monoclinic Al2 In3 N8 Sc1 Y2 in Pm by PBEsol → cell volume per atom 11.8 Å³/atom
monoclinic Al3 Co1 Ni1 Pt1 in C2/m, substitutional palladium impurity at the platinum site (PdPt), 1 of 4 replaced by PBE → lattice parameter along the a axis 8.276 Å, lattice parameter b 6.053 Å, cell length c 6.541 Å, mean dopant–neighbour distance over the 14 closest atoms 2.749 Å, relative change in mean atomic volume -0.143 %